Simulation summary

We ran B3LYP on ScAgTiS4 [Imma] and found that its calculated widest gap in the density of states around E_F is 1.169 eV and its calculated E_LUMO − E_HOMO is 1.169 eV.

We ran GGA-PBEsol on PdPt2Sb2 [R-3m] (remark: without LO-TO splitting) and found that its maximum zone-center phonon frequency (no LO-TO splitting) is 188 cm^-1.

When an antimony atom occupying a selenium lattice site in Ag2HgSiS2Se2 [C2] (substitution level 1/8) is calculated with MACE-MPA-0 (machine-learned potential), the ΔE_sub is 1.05 eV.

We ran r²SCAN on a lanthanum atom occupying a strontium lattice site in Sr2ScSbO6 [I4/m] (substitution level 1/8) and found that its calculated widest gap in the density of states around E_F is 4.239 eV and its calculated E_LUMO − E_HOMO is 0.000 eV.